{"compound": "TcPd2", "space_group": "Immm", "method": "DFT-PBEsol", "net magnetic moment μ [μB/atom]": 0.0}